Computed values

Ir monomer on bare ZrN(100); r²SCAN+rVV10 (remark: the program warned about an electronic state); distance to the nearest Zr atom (at the easiest hop's saddle): 2.51 Å; height above the clean surface's outermost atom (at the easiest hop's saddle): 2.06 Å; Bader charge (at the easiest hop's saddle): -1.12 e; magnitude of its Hirshfeld spin moment (at the easiest hop's saddle): 0.10 μB